Calculated properties

r²SCAN+rVV10 gives CaMg3In2 (C2/m, No. 12) a ΔHf of -0.26 eV/atom.